Simulation summary

[DFT (r2SCAN)] InGaZnO₄ (amorphous, quench rate = 270 K/ps), O atom (neighbours Ga at 1.87 Å (which has 4 O), Zn at 2.07 Å (4 O), In at 2.15 Å (5 O), In at 2.29 Å (5 O); 4.48 Å from the defect) at an O vacancy holding one H (charge 0; as H on metal; the missing O was bonded to 2 In and 1 Zn; nearest metals In at 1.8 Å, In at 2.0 Å, In at 2.6 Å, Ga at 3.2 Å and Ga at 3.3 Å) (remark: a learned potential made the glass; this form is never the stable one in HSE06): s-orbital spin population in the atom's PAW sphere = 0.005 electrons, p component of the local spin magnetization in the PAW sphere = 0.052 electrons
[transition-state theory on rev-vdW-DF2//r2SCAN+rVV10 (no better than guessing on published processes)] bare Cu(111) versus amorphous SiO2 with 4.1 Si-CH3 per nm², initial uptake of (cyclopentadienyl)tris(dimethylamido)hafnium with no inhibitor, precursor partial pressure 10 Pa (remark: this method missed its lab check on sticking probabilities; first steps on ideal surfaces, not a film's selectivity; one patch of a glass that a learned potential made; the limits are for a further step that takes 1 s or no time; the slab may have a lower form; this approach missed its lab check on selectivity; uptake on Cu(111) may be too high): lower limit of log10 of the uptake rate on Cu(111) over that on methylated SiO2 (150 °C) = 12.5, lower limit of log10 of the uptake rate on Cu(111) over that on methylated SiO2 (250 °C) = 10.2, lower limit of log10 of the uptake rate on Cu(111) over that on methylated SiO2 (350 °C) = 8.6, upper limit of log10 of the uptake rate on Cu(111) over that on methylated SiO2 (150 °C) = 17.3, upper limit of log10 of the uptake rate on Cu(111) over that on methylated SiO2 (250 °C) = 16.5, upper limit of log10 of the uptake rate on Cu(111) over that on methylated SiO2 (350 °C) = 16.0
[DFT (r2SCAN)] amorphous In-Ga-Zn oxide (In:Ga:Zn = 2:1:1), O atom (bonded to 3 In and 1 Ga; 2.61 Å from the defect) at interstitial H (charge -1; as H on metal; nearest metals In at 1.8 Å, In at 1.9 Å, Ga at 2.8 Å, In at 3.4 Å and Ga at 3.5 Å) (remark: not checked against measurements; a learned potential made the glass; usually not the lowest form at this charge; without the cell's charged background, about 0.2 eV higher per unit of positive charge; with the core hole its sign may differ): initial-state contribution to the O 1s binding energy shift from the average over O atoms in the defect-free film = 0.42 eV, ΔEB(O 1s, initial state) with respect to the same site in the defect-free cell = -0.01 eV
[PBE0-D3(BJ)/SMD//B3LYP-D4] Si–N bond cleavage in Si(NH₂)₃-NHSi(NH₂)₃ (silicon nitride cluster model) via acid hydrolysis with aqueous H₃O⁺, 1 M etchant, 3 more waters treated explicitly, associative channel (remark: this method missed its lab check): Gibbs free energy change from the separated reactants to the fourth intermediate (an adduct) at 25 °C = -40.4 kJ mol⁻¹, ΔG of the fifth intermediate (adduct) vs. separated reactants at 25 °C = -71.6 kJ mol⁻¹, TS6 Gibbs energy vs. free reactants (Si-N bond rupture, 25 °C) = -44.0 kJ mol⁻¹, Gibbs energy ΔG of the post-reactive complex relative to the reactants at infinite separation (25 °C) = -135.2 kJ mol⁻¹
[ωB97X-D3(BJ)] gaseous Ti(SiH3)CpCl2: total dipole moment = 4.17 D
[r2SCAN with semicore states] amorphous oxide with a metal composition of In:Ga:Zn = 4:2:3, Zn atom (bonded to 4 O at 1.91 to 2.00 Å) (the lower in coupling of 2 such), melt-quench model no. 3, without defects (remark: such values missed their lab check; a learned potential made the glass; the sign means little, as η is near 1): ⁶⁷Zn quadrupole coupling C_Q (eQV_zz/h) = 13.3 MHz
[hybrid DFT (HSE06)] β-Si₃N₄, carbon-on-silicon substitution next to the silicon vacancy, charge 0, spin 1, about C1 symmetry, nucleus: Si with 4 N at 1.70 to 1.80 Å, 1.7 Å from the atom with the most spin (remark: the ground state is unsure; the isotropic part lacks core polarization): smallest-magnitude principal value of the ²⁹Si hyperfine tensor = 14.2 MHz, intermediate-magnitude principal value of the ²⁹Si hyperfine tensor = 16.3 MHz, largest-magnitude principal value of the ²⁹Si hyperfine tensor = 17.0 MHz
[PW6B95-D3(BJ)//ωB97X-D3(BJ)] MoOCl₂ + CH₃Cl abstraction channel of the gas-phase MoOCl₃ + CH₃ reaction (remark: the same calculation in ωB97M-V missed its lab check on activation energies): activation enthalpy at 298 K relative to the separated reactants on the triplet surface = 15.4 kJ mol⁻¹
[DFT (r2SCAN)] wurtzite GaN doped with 8.33% In on the cation sites, (0001) film, biaxial strain ε = -3%, one Ga₄₄In₄N₄₈ quasirandom cell, no domain walls (remark: the same calculation in r2SCAN+rVV10 missed its lab check): effective thin-film piezoelectric coefficient d33,f (substrate-clamped, along the surface normal) = 1.04 pm/V
[RPBE//rev-vdW-DF2] the reaction COOH* → CO* + OH* on Al-terminated γ-TiAl(110) (remark: not checked against measurements): reaction energy at infinite separation of the adsorbed species = -1.40 eV
[DFT (PBEsol)] B-La co-doped wurtzite AlN with 4.17% B and 4.17% La on the cation sites, relaxed lattice parameters and positions (zero stress), one Al₄₄B₂La₂N₄₈ SQS, no configurational averaging (remark: the same calculation in r2SCAN+rVV10 missed its lab check): piezoelectric coupling coefficient kt^2 = 7.4 %
[DFT (PBEsol)] Σ9 (552)/(-1-12)[1-10] asymmetric tilt grain boundary in bcc Fe (remark: the same calculation in r2SCAN missed its lab check; the boundary has opposed moments): γGB = 2.069 J/m2